With r2SCAN, we obtain for the junction with 4 monolayers of bcc Nb(110) between two fcc Ir(111) electrodes (stack listed bottom to top, 6:5:6 surface unit cells, maximum strain 0.8%, twist between close-packed rows of successive crystals 19° then 19°, leads aligned) (remark: this method missed its lab check; an idealized interface) a Dupré work of adhesion of the Nb/upper Ir interface of 5.32 J/m^2.
Calculations on CdI2-type HfTe2 (crystal structure from r2SCAN) with r2SCAN (remark: without dispersion, so weakly bound layers or chains may lie too far apart; its Fermi surface is small, so slight doping could change this greatly; it has a gap, or nearly one, in some functional, so may be no metal; the lattice has imaginary phonons at 295 K in one or more functionals) yield a specific Sharvin conductance, (0001) plane of 0.0103 ×10¹⁵ S/m², a specific Sharvin conductance, (10-10) plane of 0.0291 ×10¹⁵ S/m², a specific Sharvin conductance, (11-20) plane of 0.0293 ×10¹⁵ S/m² and a specific Sharvin conductance, (10-11) plane of 0.0268 ×10¹⁵ S/m².
With r2SCAN-D4//ωB97X-D3(BJ), we obtain for dissociative electron attachment to gas-phase AsFBr yielding F⁻ and AsBr (remark: not checked against measurements) a 0 K thermochemical threshold energy of 1.06 eV.
With HSE06, we obtain for oxygen vacancy (V_O) in amorphous indium gallium zinc oxide with In:Ga:Zn = 2:1:3 (mean over 5 sampled sites, local environment of O: 2 In + 1 Zn) (remark: a learned potential made the glass; not checked against measurements) a smallest single-jump barrier for the vacancy to move, charge +2 of 0.46 eV.